First-principles data

When B₆Ba₆BiO₁₈Sc (space group R3̄) is calculated with r2SCAN+rVV10, the shear elastic modulus is 39 GPa and the modulus of elasticity is 101 GPa. When TiPdGe (titanium palladium germanide) (space group F4̄3m) is calculated with HSE, the theoretical direct band gap is 2.01 eV and the theoretical E_g^SOC is 0.95 eV. We ran r²SCAN on Sm3Y2Pt2Pb (space group P-42m) and found that its V/N is 27.0 Å^3/atom. When Ca₂MnVO₆ (calcium manganese vanadium oxide) (space group P2₁/c) is calculated with HSE, the theoretical direct band gap is 2.02 eV. We ran r2SCAN+rVV10 on sellaite (F₂Mg) and found that its net magnetization is 0.00 μB per atom. We ran r2SCAN, with faces that a learned potential relaxed and DFT didn't on As₂Cu₆KNi₂Si₆Sm₃ (space group P4̄m2) and found that its E_form of a 5 nm particle from MLFF-relaxed slabs not re-relaxed in DFT is -0.448 eV per atom. When CrTi₃N₄ (chromium titanium nitride) (space group Pm3̄m) is calculated with r²SCAN, the shear elastic modulus is 196 GPa and the modulus of elasticity is 478 GPa. We ran r²SCAN on a (011)-oriented surface of RhGe (rhodium germanide) (space group Pnma) (slab: large) and found that its H₂O adsorption energy (r2SCAN) is -0.34 eV, its NH₃ adsorption energy (r2SCAN) is -0.69 eV and its r²SCAN relative adsorption energy ΔΔE_ads(H₂O − NH₃) is 0.35 eV. When Al₂C₃Cd₄Nb₄Ti₂ (space group P3̄m1) is calculated with r2SCAN+rVV10, the compression modulus is 135 GPa. We ran r²SCAN on the (102) surface of SrMgO2 (space group Pnma) and found that its γ_surf is 1.07 J/m^2. When F₁₂H₁₂N₃NaSn₄ (space group P1) is calculated with r²SCAN, the shear elastic modulus is 8 GPa and the modulus of elasticity is 21 GPa. We ran r²SCAN on Al₄CrGa₂O₂₄SiV₄ (space group P1) and found that its formation energy is -2.61 eV per atom. We ran r2SCAN+rVV10 on MgZrS₃ (magnesium zirconium sulfide) (space group C2/m) and found that its net magnetization is 0.00 μB per atom. We ran r2SCAN+rVV10 on a (133̄)-oriented surface of MgZnBeTe₃ (magnesium zinc beryllium telluride) (space group Cc) and found that its γ_surf is 0.46 J/m^2. We ran r2SCAN+rVV10 on Li₃SiTe₃ (space group P3̄1m) and found that its net magnetization is 0.00 μB per atom. We ran r2SCAN+rVV10 on a (111̄)-oriented surface of Cs₃InS₃ (cesium indium sulfide) (space group C2/m) and found that its ionization energy is 3.91 eV. When Co₃Ni₂AuTe₂ (cobalt nickel gold telluride) (space group P3m1) is calculated with r²SCAN (remark: the magnetic order is undecided), the net magnetization is 0.92 μB per atom. We ran r²SCAN on Nb4Pb2C3 (space group P-3m1) and found that its net magnetization is 0.00 μB per atom. We ran r²SCAN on MnAl intermetallic (space group Pmma) and found that its shear elastic modulus is 79 GPa and its modulus of elasticity is 185 GPa. We ran G0W0@r2SCAN on K₃YIr₂Te₆ (potassium yttrium iridium telluride) (space group C2/m) (start: r²SCAN) and found that its minimum direct band gap E_g (G0W0 on r2SCAN) is 1.78 eV and its difference between the direct and fundamental band gaps (G0W0 from r2SCAN) is 0.11 eV. When CsPrS₂ (cesium praseodymium sulfide) (space group P6₃/mmc) (temperature: 300, carriers: electrons, doping: 19) is calculated with r²SCAN, the effective phonon energy for polar optical scattering is 31 meV and the longitudinal modulus used as AMSET input is 72 GPa. We ran r2SCAN+rVV10 on HgGaS2Cl (space group Pmn21) and found that its volumetric mass density is 5.02 g/cm^3 and its cohesive energy is 2.96 eV per atom. We ran r²SCAN on BaPbF₆ (barium lead fluoride) (space group R3̄) and found that its volumetric mass density is 6.32 g/cm^3, its E_hull (compound itself excluded from the hull) is -29 meV/atom and its cohesive energy is 4.23 eV per atom. We ran r2SCAN+rVV10 on Ba₅Hg₃O (barium mercury oxide) (space group P4/nmm) and found that its volumetric mass density is 7.12 g/cm^3, its E_hull (compound itself excluded from the hull) is 33 meV/atom, its cohesive energy is 2.81 eV per atom and its Fermi-level density of states is 0.57 per eV per atom. When Cs₂BeTi₃O₈ (cesium beryllium titanium oxide) (space group Pc) is calculated with r²SCAN, the theoretical direct band gap is 3.46 eV. When a (010)-oriented surface of AcRhSi₃ (actinium rhodium silicide) (space group C2/m) is calculated with r²SCAN, the γ_surf is 1.08 J/m^2. When Na₃AuO₂ (sodium gold oxide) (space group Ibam) is calculated with r²SCAN, the theoretical bandgap energy is 1.78 eV. When AsLaTe (space group P4/nmm) is calculated with r2SCAN+rVV10, the formation energy is -1.43 eV per atom. When the (0001) surface of NaU2Hf4P7 (space group P-6m2) is calculated with r²SCAN, the γ_surf is 0.64 J/m^2. We ran RPBE on a (100)-oriented surface of Cr₈Se₁₃ (chromium selenide) (space group C2/m) (slab: large) (remark: relaxed again to an a axis 7% longer than its try's) and found that its RPBE adsorption energy of H is -0.18 eV, its OH adsorption energy (RPBE) is 0.95 eV and its DFT-RPBE adsorption energy of atomic hydrogen minus that of OH is -1.14 eV. We ran r2SCAN (on a learned potential's structures, which DFT didn't relax again where its forces were small, with any size correction from that potential's own relaxations) on rhombohedral KNbO₃ (ion: O, by: vacancy, directions: 3) and found that its oxygen vacancy migration energy for three-dimensional diffusion is 0.75 eV. We ran GGA-PBEsol on RuRh₂ intermetallic (space group P3̄m1) and found that its shear elastic modulus is 136 GPa and its modulus of elasticity is 355 GPa.